Simulation summary

BaWTeO5F2 (P2_1/c), at 300 K by DFT-r2SCAN → median vg (heat carriers, lowest-κ direction) 1.2 km s⁻¹, median lifetime of the phonons responsible for heat conduction along the hardest heat-flow direction 5.3 ps
RuBi4I2 (I4/m) by DFT-r2SCAN → one-dimensional root-mean-square displacement of ruthenium at 0 K 3.5 pm, one-dimensional root-mean-square displacement of ruthenium at 300 K 11.6 pm, one-dimensional root-mean-square displacement of iodine at 0 K 5.3 pm, one-dimensional root-mean-square displacement of iodine at 300 K 18.8 pm, one-dimensional root-mean-square displacement of bismuth at 0 K 3.8 pm, one-dimensional root-mean-square displacement of bismuth at 300 K 14.2 pm
CaAl2Si2 (P-3m1) by HSE06 + spin-orbit coupling → S (undoped, τ ∝ 1/DOS, 300 K) -21 μV K⁻¹, S (undoped, τ ∝ 1/DOS, 600 K) -36 μV K⁻¹, S (undoped, τ ∝ 1/DOS, 900 K) -42 μV K⁻¹
Ca2W3O8 (Cm) by r2SCAN+U → wavenumber ν̃ of the most intense IR line 427 cm-1, intensity of the strongest IR band 1703 km/mol, total infrared absorption intensity 12142 km/mol, maximum polar LO phonon wavenumber 777 cm-1
AlWO4 (Cmmm), at 300 K by r2SCAN+U → median mean free path of heat carriers 68 nm, median vg of heat-carrying phonons 4.0 km s⁻¹, thermal-conductivity-weighted median phonon lifetime 15 ps
C8H10CdK2N2 (C2/c), holes in the valence band by HSE06 + spin-orbit coupling → Seebeck coefficient S at T = 900 K and doping concentration 1e+18 cm⁻³ 739 μV K⁻¹, Seebeck coefficient S at T = 900 K and doping concentration 1e+19 cm⁻³ 541 μV K⁻¹, Seebeck coefficient S at T = 900 K and doping concentration 1e+20 cm⁻³ 342 μV K⁻¹, Seebeck coefficient S at T = 900 K and doping concentration 1e+21 cm⁻³ 142 μV K⁻¹
chalcopyrite BeSiN2 (I-42d) by DFT-r2SCAN → average LO phonon energy 128 meV
Ba2Ca(BO3)2 (C2/m) by DFT-r2SCAN → maximum polar LO phonon wavenumber 1332 cm-1
cubic perovskite BaNbO3, Ba 3d5/2 XPS peak by DFT-HSE06 → binding energy with respect to EF 776.40 eV
HgCd4Se5 (R3m) by HSE06 + spin-orbit coupling → intrinsic thermopower at 600 K -592 μV K⁻¹, intrinsic thermopower at 900 K -410 μV K⁻¹
SnH5C2PO3 (Cc), electrons in the conduction band by HSE06 + spin-orbit coupling → maximum power factor per unit relaxation time (PF/τ) at 300 K 6.3 ×10¹⁰ W/(m K² s), maximum power factor per unit relaxation time (PF/τ) at 600 K 12 ×10¹⁰ W/(m K² s), maximum power factor per unit relaxation time (PF/τ) at 900 K 16 ×10¹⁰ W/(m K² s)
Rb2PdSe2 (Immm), at 300 K by r2SCAN+rVV10 → lattice contribution to the thermal conductivity along a within one grain of size 100 nm 3.2 W m⁻¹ K⁻¹, single-grain lattice thermal conductivity κl (b axis, 100 nm grain) 1.2 W m⁻¹ K⁻¹, lattice thermal conductivity along the c axis within a single 100 nm grain 1.1 W m⁻¹ K⁻¹
IrSbP (P21/c), holes by r2SCAN + spin-orbit coupling (remark: The undoped crystal's own electrons and holes change the coefficient by 10 μV/K or more up to 10¹⁸ per cm³ at 900 K, and the second set's often at heavier doping and lower temperature too. Those values hang on the gap, and on giving electrons and holes the same relaxation time. r2SCAN usually makes a gap too narrow. HSE06 gives these bands a gap of 1.39 eV) → Seebeck coefficient S at T = 300 K and doping concentration 1e+18 cm⁻³ 508 μV K⁻¹, Seebeck coefficient S at T = 300 K and doping concentration 1e+19 cm⁻³ 318 μV K⁻¹, Seebeck coefficient S at T = 300 K and doping concentration 1e+20 cm⁻³ 163 μV K⁻¹, Seebeck coefficient S at T = 300 K and doping concentration 1e+21 cm⁻³ 49 μV K⁻¹
SrMg6Zn6 (Immm) by DFT-r2SCAN → intraband plasma frequency Ωp 5.3 eV, Fermi velocity vF (rms) 0.79 ×10⁶ m/s, N_↑(EF) + N_↓(EF) 0.33 per eV per atom, EPC constant λ 0.33, λtr 0.33, λtr-weighted median phonon energy 13 meV
CaHf(AsO4)2 (I-4m2), at 300 K by DFT-r2SCAN → phonon thermal conductivity along the a axis 6.8 W m⁻¹ K⁻¹, lattice thermal conductivity κl in the b direction 6.8 W m⁻¹ K⁻¹, lattice thermal conductivity along the c axis 8.8 W m⁻¹ K⁻¹
AlPO4 (P2_1) by DFT-r2SCAN (remark: signs depend on the cell's orientation) → e14 coefficient 0.01 C m⁻², e16 coefficient 0.05 C m⁻², e21 coefficient 0.14 C m⁻², e22 coefficient -0.14 C m⁻², e23 coefficient 0.03 C m⁻², e25 coefficient -0.03 C m⁻²